Simulation summary

compound  system  functional  log10 of the forward rate constant in s⁻¹ (200 °C)  log10 of the forward rate constant in s⁻¹ (300 °C)  log10 of the forward rate constant in s⁻¹ (400 °C)  log10 of the backward rate constant in s⁻¹ (300 °C, per site at unit coverages)
reaction RuO(tmm)* → RuO* + tmm* on Ru(10-15)  tmm: trimethylenemethane  harmonic transition-state theory on RPBE//rev-vdW-DF2  7.4  8.4  9.1  7.6